Computed values

1. S1 Te1 W1 (R3m): rev-vdW-DF2 volume 21.6 Å³ per atom